Calculations on the monoclinic LuLi<sub>3</sub>Cl<sub>6</sub> (001) surface (space group C2) with r2SCAN yield an adsorption energy of CO by the try's functional of -0.32 eV. With an independent-particle absorption spectrum (r²SCAN, shifted to HSE06's gap), we obtain for monoclinic Ti<sub>12</sub>O<sub>25</sub> (space group Cm) (gap: HSE06, wavelength: 589, thickness: 500) a computed height of the onset of absorption above the band gap of 0.11 eV, a refractive index at 589 nm of 2.30 and a birefringence at 589 nm of 0.080. Calculations on Rb2HfO2(O2) (space group C2/c) with PBE0 yield a volume of 18.2 Å³ per atom. With r²SCAN+rVV10, we obtain for triclinic TiTl<sub>4</sub>S<sub>4</sub> (space group P-1) a computed band gap of 1.26 eV. Calculations on Zn2SnSiAs4 (space group I-4) with r²SCAN+rVV10 yield a shear modulus of 41 GPa and a Young's modulus of 103 GPa. With r2SCAN, we obtain for the tetragonal iron palladium (102) surface (space group P4/mmm) (remark: perhaps lowered by a distortion) a surface energy of 1.87 J/m². Calculations on rhombohedral Ge<sub>31</sub>NbTe<sub>8</sub>Se<sub>24</sub> (space group R3m) with r²SCAN+rVV10 yield a density of 5.61 g/cm³, an energy above competing phases of 98 meV/atom, a cohesive energy of 3.53 eV/atom and a states at Fermi level of 0.00 per eV per atom. With HSE06 with spin-orbit coupling, we obtain for Ag2CdGeSe4 (space group I-4) an excess of the least direct gap over the band gap by HSE06 with spin-orbit coupling of 0.00 eV and a narrowing of HSE06's band gap by spin-orbit coupling of 0.08 eV. With r2SCAN, we obtain for orthorhombic ZrInCuS<sub>3</sub> (space group Cmcm) (elements: Cu and In) an energy of the cheapest swap of Cu and In of 2.69 eV. With r2SCAN, we obtain for monoclinic Re<sub>4</sub>Cr<sub>4</sub>Mo<sub>4</sub>Si<sub>23</sub> (space group C2) a formation energy of -0.32 eV per atom. With HSE06, we obtain for Ga<sub>7</sub>TcSi<sub>8</sub>O<sub>28</sub> (space group P1, #1) a computed band gap of 2.74 eV. Calculations on the tetragonal BeCuO<sub>2</sub> (201) surface (space group P4<sub>2</sub>/mmc) with r²SCAN+U (remark: may be polar) yield a surface energy of 1.48 J/m². With HSE06, we obtain for trigonal ReZn<sub>2</sub>As<sub>3</sub>O<sub>13</sub> (space group P-3) a computed least direct gap of 4.12 eV and a computed band gap with spin-orbit coupling of 3.97 eV. With r2SCAN, we obtain for cubic tin(IV) selenite (space group Pa-3) a formation energy of -1.14 eV per atom. Calculations on ZnBe2S3 (space group Cc) with r2SCAN yield a magnetic moment of 0.00 μB per atom. Calculations on triclinic VTa<sub>3</sub>Sb<sub>12</sub>O<sub>32</sub> (space group P1) with r2SCAN yield a formation energy of -1.91 eV per atom. With r2SCAN, we obtain for PmBO3 (space group Pnma) a formation energy of -3.32 eV per atom. With r2SCAN, we obtain for a neutral vacancy on the O sublattice (VO) in cubic WNaO<sub>3</sub> (space group Im-3) a change of the net moment by a vacancy of 0.00 μB. Calculations on orthorhombic TaZn<sub>2</sub>N<sub>3</sub> (space group Cmc2<sub>1</sub>) with r2SCAN (remark: no self-trapped carrier was found) yield a hole self-trapping energy of 0.00 eV. Calculations on kagome-staircase nickel orthovanadate with r²SCAN+U yield a shear modulus of 71 GPa and a Young's modulus of 182 GPa. Calculations on trigonal yttrium dioxymonocyanamide (space group P-3m1) with r2SCAN yield a bulk modulus of 130 GPa. With r2SCAN, we obtain for orthorhombic Al<sub>8</sub>Au<sub>3</sub> (space group Cmmm) a formation energy of -0.32 eV per atom. Calculations on the orthorhombic palladium monogermanide (011) surface with RPBE (remark: on (011), nearest to Ge and Pd) yield an energy of CH4's fragments side by side in RPBE of 0.76 eV. Calculations on monoclinic Pd<sub>3</sub>Te<sub>4</sub> (space group C2/m) with r2SCAN yield a magnetic moment of 0.00 μB per atom. Calculations on trigonal NbTaC (space group P3m1) with PBEsol yield a bulk modulus of 252 GPa. With HSE06, we obtain for Tl2CdZnF6 (space group P2/c) a computed least direct gap of 3.86 eV. With the study of a defect in HSE06 (with r²SCAN+rVV10's lattice and size correction), we obtain for F incorporated on the S sublattice (FS) in rhombohedral GaSCl (space group R3m) a F's donor level below the conduction-band bottom, by HSE06 of 1.44 eV, a defect's acceptor level by HSE06, above the valence-band top of 2.50 eV and a defect's deepest level by HSE06, from the nearer band edge of 1.44 eV. With r2SCAN, we obtain for monoclinic V<sub>3</sub>GdO<sub>6</sub> (space group C2/m) a density of 5.60 g/cm³, an energy above competing phases of 59 meV/atom and a cohesive energy of 6.40 eV/atom. With r2SCAN, we obtain for triclinic Al<sub>23</sub>GeB<sub>8</sub>N<sub>32</sub> (space group P1) a formation energy of -1.28 eV per atom. Calculations on the rhombohedral Y<sub>7</sub>CaSi<sub>8</sub>Te<sub>24</sub> (0001) surface (space group R3) with RPBE yield an adsorption energy of CO by RPBE of -0.01 eV. Calculations on ZnGeN2 (space group Pca21) with r2SCAN yield a shear modulus of 104 GPa and a Young's modulus of 262 GPa. Calculations on orthorhombic Nb<sub>12</sub>Ba<sub>4</sub>O<sub>19</sub> (space group Cmmm) with r2SCAN yield a formation energy of -2.69 eV per atom.